DFT results

CuCeSe₂ [P2₁/c, no. 14], (1 1 1̄) surface by r2SCAN meta-GGA -> VBM depth below vacuum 4.49 eV
ZnHgAg₂Br₄ [I4̄2m, no. 121], (1 1 0) surface by r2SCAN meta-GGA -> VBM depth below vacuum 5.98 eV
LiH [F-43m], (110) surface by r2SCAN meta-GGA -> VBM depth below vacuum 5.61 eV
AlPO₄ [P2, no. 3], (1 0 1̄) surface by r2SCAN meta-GGA -> VBM depth below vacuum 6.54 eV
AgHg2InSe4 [I-42m], (001) surface by r²SCAN+rVV10 -> VBM depth below vacuum 5.52 eV
CuZnVO4 [I212121], (011) surface by r²SCAN+U+rVV10 -> VBM depth below vacuum 5.41 eV
W₂PdBeO₈ [P4₂/m, no. 84], (1 1 4) surface by r2SCAN meta-GGA -> VBM depth below vacuum 7.58 eV
HfSnSe3 [Pnma], (001) surface by r2SCAN meta-GGA -> VBM depth below vacuum 5.38 eV
BiK₃O₄ [P2/c, no. 13], (1 0 1̄) surface by r2SCAN meta-GGA -> VBM depth below vacuum 4.39 eV
NaMn3AlO8 [R-3m], (0001) surface by r2SCAN meta-GGA -> VBM depth below vacuum 5.49 eV
Fe₂SrS₄ [I422, no. 97], (1 0 0) surface by r2SCAN meta-GGA -> VBM depth below vacuum 5.86 eV
MnYSiO₅ [C2/c, no. 15], (1 0 0) surface by r2SCAN meta-GGA -> VBM depth below vacuum 5.75 eV
CdCu₂SiS₄ [I4̄2m, no. 121], (0 0 1) surface by r²SCAN+rVV10 -> VBM depth below vacuum 5.15 eV
WAlBaNaO₆ [P4/nmm, no. 129], (0 0 1) surface by r2SCAN meta-GGA -> VBM depth below vacuum 5.36 eV
IrMgPb₂O₆ [C2/m, no. 12], (3 1 1̄) surface by r2SCAN meta-GGA -> VBM depth below vacuum 5.20 eV
As2O3F4 [C2/c], (11-1) surface by r2SCAN meta-GGA -> VBM depth below vacuum 9.40 eV
InNaS₂ [R3̄m, no. 166], (101̄4) surface by r2SCAN meta-GGA -> VBM depth below vacuum 5.62 eV
HfTh₂O₆ [P2/c, no. 13], (2 1 1̄) surface by r2SCAN meta-GGA -> VBM depth below vacuum 6.34 eV
Tc₄Cr₂NaO₅F₁₃ [C2, no. 5], (0 0 1) surface by r²SCAN+U -> VBM depth below vacuum 6.02 eV
Ga2O3 [Immm], (001) surface by r2SCAN meta-GGA -> VBM depth below vacuum 7.60 eV
Bi₂Ag₃Cs₃ [R3̄m, no. 166], (0001) surface by r2SCAN meta-GGA -> VBM depth below vacuum 2.64 eV
WPbBa₂O₆ [Fm3̄m, no. 225], (1 1 1) surface by r2SCAN meta-GGA -> VBM depth below vacuum 3.51 eV
CuAu-ordered GaCuSe₂, (0 0 1) surface by r2SCAN meta-GGA -> VBM depth below vacuum 4.76 eV
MoCsO₃F [P4̄2₁m, no. 113], (2 0 1) surface by DFT (PBEsol) -> VBM depth below vacuum 6.94 eV
Li2Fe2Os2O9 [P-3c1], (10-10) surface by r2SCAN meta-GGA -> VBM depth below vacuum 5.11 eV
Mg2(CH2O2N)(BO3) [P21], (100) surface by r²SCAN+rVV10 -> VBM depth below vacuum 6.63 eV
SrP₃ [C2/m, no. 12], (0 0 1) surface by r2SCAN meta-GGA -> VBM depth below vacuum 2.30 eV
GaZnCuS₃ [P2₁, no. 4], (1 0 1) surface by r2SCAN meta-GGA -> VBM depth below vacuum 5.38 eV
rhombohedral Al₄C₃, (0001) surface by r²SCAN+rVV10 -> VBM depth below vacuum 4.16 eV
AgTlK₄S₄ [I222, no. 23], (0 1 0) surface by r2SCAN meta-GGA -> VBM depth below vacuum 4.01 eV
anti-Ruddlesden–Popper Ca₄As₂O [I4/mmm, no. 139], (0 0 1) surface by r²SCAN+rVV10 -> VBM depth below vacuum 3.60 eV
MnCs₂Cl₆ [Fm3̄m, no. 225], (1 1 1) surface by r²SCAN+U+rVV10 -> VBM depth below vacuum 6.80 eV